{"compound": "MgTiF6", "space_group": "#225", "system": "substitutional Au on the Mg site, 1 out of 8", "method": "GGA-PBEsol", "net spin moment of the cell [μB]": 1, "largest spin moment on one atom [μB]": 0.612}
{"compound": "PrBi2O4I", "space_group": "#123", "system": "neutral Bi antisite on the I site, 32-atom supercell", "method": "HISS", "net spin moment of the cell [μB]": 6.002, "largest spin moment on one atom [μB]": 1.910}
{"compound": "KH8N3", "space_group": "#20", "system": "neutral vacancy on the H sublattice (site 1 of 4), 48-atom supercell", "method": "GGA-PBEsol", "net spin moment of the cell [μB]": 1, "largest spin moment on one atom [μB]": 0.295}
{"compound": "LaCr4Al8", "space_group": "#12", "system": "substitutional Si on the Al site (14-fold site), 1 out of 16", "method": "GGA-PBEsol", "remark": "doubtful", "net spin moment of the cell [μB]": 3.515, "largest spin moment on one atom [μB]": 0.907}
{"compound": "chalcopyrite ZnSnP2", "space_group": "I-42d", "system": "Ni substituting for Sn, 1 in 10", "method": "DFT-LDA", "remark": "doubtful", "net spin moment of the cell [μB]": 0.216, "largest spin moment on one atom [μB]": 0.092}
{"compound": "Cd6SSe2Te3", "space_group": "#21", "system": "substitutional Sb on the Se site, 1 out of 4", "method": "GGA-PBEsol", "remark": "doubtful", "net spin moment of the cell [μB]": 0.182, "largest spin moment on one atom [μB]": 0.052}
{"compound": "BaGa2O4", "space_group": "#9", "system": "substitutional Sn on the Ga site (site 1 of 2), 1 out of 8", "method": "r²SCAN", "net spin moment of the cell [μB]": 1, "largest spin moment on one atom [μB]": 0.161}
{"compound": "Si2CN4", "space_group": "#41", "system": "substitutional Mn on the Si site, Mn doping level: 12.5%", "method": "AK13", "net spin moment of the cell [μB]": 3, "largest spin moment on one atom [μB]": 2.875}
{"compound": "Sc4InAl2N7", "space_group": "#166", "system": "substitutional Zn on the Al site, Zn doping level: 25%", "method": "r2SCAN+D3(BJ)", "remark": "doubtful: the moment doesn't fit the electron count, so bands are partly filled on this k-mesh", "net spin moment of the cell [μB]": 0.531, "largest spin moment on one atom [μB]": 0.290}
{"compound": "Mg2Sn2GeO8", "space_group": "#12", "system": "substitutional Ga on the Sn site, 1 out of 4", "method": "r²SCAN", "net spin moment of the cell [μB]": 1, "largest spin moment on one atom [μB]": 0.571}
{"compound": "GaAl3N4", "space_group": "#115", "system": "substitutional Hg on the Al site (site 2 of 2), 1 out of 24", "method": "r²SCAN", "net spin moment of the cell [μB]": 1, "largest spin moment on one atom [μB]": 0.151}
{"compound": "antiperovskite MgCo3C", "space_group": "#221", "system": "substitutional Li on the Mg site, 1 out of 8", "method": "optPBE-vdW", "remark": "doubtful", "net spin moment of the cell [μB]": 9.071}
{"compound": "InGaZnO4", "space_group": "#160", "system": "substitutional Mg on the In site, 1 out of 4", "method": "GGA-PBEsol", "remark": "doubtful: the moment doesn't fit the electron count, so bands are partly filled on this k-mesh", "net spin moment of the cell [μB]": 0.886, "largest spin moment on one atom [μB]": 0.073}
{"compound": "Mo4Cr2S4AsSe7", "space_group": "#8", "system": "middle pair", "method": "DFT-LDA", "remark": "doubtful", "net spin moment of the cell [μB]": 0.372, "largest spin moment on one atom [μB]": 0.199}
{"compound": "Sr4Hf3TiO12", "space_group": "#2", "system": "substitutional F on the O site (site 5 of 6), 1 out of 24", "method": "GGA-PBEsol", "remark": "doubtful: the moment doesn't fit the electron count, so bands are partly filled on this k-mesh", "net spin moment of the cell [μB]": 0.704, "largest spin moment on one atom [μB]": 0.211}
{"compound": "MoFeRh14", "space_group": "#123", "system": "neutral Fe antisite on the Rh site (site 4 of 5), 32-atom supercell", "method": "DFT-LDA", "remark": "doubtful", "net spin moment of the cell [μB]": 7.856}